First-principles data

G0W0 with spin-orbit coupling gives In3ZnAs3Te in No. 160 a calculated E_g of 0.62 eV. r2SCAN meta-GGA gives Be2IrTi in No. 225 a magnetic moment per atom of 0.00 μB/atom. AMSET without the carriers' screening of phonons (r²SCAN's bands fitted to HSE06's, with spin-orbit coupling) predicts that PdBa4As2 in No. 9 has a relative contribution of polar optical phonons to electron scattering in the pure crystal at 600 K of 97 %, a thermoelectric power factor (PF) anisotropy ratio, best/worst axis, with electron doping optimised for the best axis (AMSET, T = 600 K) of 2.6, a maximum n-type power factor along the best axis at 600 K (AMSET) of 8.1 μW/(cm K²), an n-type electrical conductivity from AMSET at a carrier density of 10¹⁹ cm⁻³ and T = 600 K of 7 S/cm and an AMSET-calculated mobility at 600 K for an electron concentration of 10¹⁹ cm⁻³ of 4 cm²/Vs. r²SCAN+rVV10 gives W2Ta3 in No. 139 a calculated E_g of 0.00 eV.